At the LAK on r2SCAN geometries level, a Ga atom (neighbours O at 1.79, 1.82 and 1.88 Å; nearest metal Zn at 3.10 Å; 1.86 Å from the defect) with the most spin in its sphere at an O vacancy (charge +1; the missing O was bonded to 1 In, 1 Ga and 2 Zn; nearest metals Ga at 1.9 Å, Zn at 2.0 Å, In at 2.5 Å, Zn at 2.6 Å and Zn at 3.3 Å) in am-InGaZnO4 (remark: a learned potential made the glass; it may ionize in a larger cell; this form is never the stable one in HSE06) shows a N_s↑ − N_s↓ in the atom's PAW sphere of 0.061 electrons, a p-projected spin density integrated over the atomic PAW sphere of 0.072 electrons and a n_d↑ − n_d↓ in the atom's PAW sphere of 0.011 electrons.